When cubic PuMg2 (Fd-3m) is calculated with LDA, the electronic DOS in a window of about ±0.2 eV centered on the Fermi energy is 2.194 states/eV per atom, the spin polarization ratio near the Fermi energy is 55.46 %, the GH is 19.84 GPa, the Young's modulus (Voigt–Reuss–Hill average) is 51.42 GPa, the elastic constant C11 is 79.89 GPa and the elastic constant C12 is 23.05 GPa.
We ran HSE06 on monoclinic C4H7BrINTe2 (Cc) (+1% uniaxial strain along [001]) (remark: doubtful) and found that its conduction-band effective mass is 4.37 m_0.